Ti substituting for Co in delafossite PdCoO2 (R-3m) (1 in 7) was studied in PBEsol, where its substitutional energy equals -4.48 eV.
Within HSE12s, the (100) surface of Zr3W3N4 (C2) (11.8 Å film) is found to have a mean density of states in a window of roughly ±0.2 eV centred on EF of 0.331 states/eV per atom.
Substitutional C on the N site (site 1 of 4) in HfZr₆N₇ (I4/mmm) (14.3% C substitution) was studied in HSE06, where its mean density of states in a window of roughly ±0.4 eV centred on EF equals 0.256 states/eV per atom.
Within r²SCAN+D3(BJ), InAlTe2S (Cm) is found to have a hole conductivity effective mass (directional harmonic mean) of 0.423 mₑ, a G_Hill of 12.29 GPa, a Young's modulus E in the Hill approximation of 32.21 GPa, an excess enthalpy over a mechanical mixture of Cmc21 InAlS₃ and Cmc21 InAlTe₃ of 58.07 meV atom⁻¹ and a Voigt-Reuss-Hill Poisson ratio ν_VRH of 0.311.
A neutral Zn-on-Mg antisite in MgZnHfO4 (Imma) (28-atom cell) was studied in DD-PBE0, where its calculated maximum bandgap in the neighbourhood of the Fermi energy equals 5.455 eV and its calculated energy of the lowest unoccupied state relative to the highest occupied state equals 5.455 eV.
Within EAM (force field), the (001) face of Fe₂Pt₂Pd₅ (C2/m) (7.8 Å slab) is found to have a surface energy σ of 2.10 J m-2.
Ru₅Pt₃ (Cmm2) was studied in TM, where its mean density of states in a window of roughly ±0.4 eV centred on EF equals 1.218 states/eV per atom.
Within vdW-DF3-opt1, the (100) face of HfRhAl (Pnma) (12.6 Å slab) (remark: doubtful: it includes the strain energy of another functional's geometry) is found to have a surface energy σ of 2.10 J m-2.
Within LDA, the (100) face of TiCoPtGa (I4̄m2) (9.6 Å slab) is found to have a WF of 4.52 eV.
Within r²SCAN+D3(BJ)-ATM, Ca₂Zn₃In (Cm) is found to have a formation energy from the elements of -0.39 eV/atom.
Neutral antisite Pd on the Ge sublattice in PtPd₄InGe (P4/mmm) (28-atom supercell, referenced to the pure elements) was studied in PBEsol, where its formation energy E_f equals 3.72 eV.
Within PBEsol, a neutral H interstitial in La2FeAlO6 (R-3) (40-atom cell, from the pure elements) (remark: not the ground state) is found to have a formation energy E_f of 0.69 eV.
The (0001) face of Cs₂ThI₆ (P3̄m1) (6.8 Å slab) was studied in r2SCAN, where its surface energy σ equals 0.04 J m-2.
The (11-20) surface of Mg2Pb3S4Se (R-3m) (8.0 Å film) was studied in optPBE-vdW (remark: doubtful: the cells may differ in a second way, such as a distortion that only some of them made, so their differences needn't come from the stated change), where its calculated band-gap energy equals 1.81 eV.
Within HSE06, substitutional C on the S site (3-fold site) in chalcostibite copper antimony disulphide (on 1 of 16 sublattice sites) is found to have a calculated maximum bandgap in the neighbourhood of the Fermi energy of 1.162 eV and a calculated energy of the lowest unoccupied state relative to the highest occupied state of 0.000 eV. As measured, undoped CuSbS2 (Pnma) has a band gap of 1.5 eV.
The neutral Pd vacancy (next to 2 Mg, 8 Pd and 2 W) in MgWPd₆ (P4/mmm) (32-atom host supercell) was studied in r2SCAN, where its average outward breathing displacement of the defect's nearest neighbours equals -0.047 angstrom and its largest host-atom relaxation distance equals 0.127 angstrom.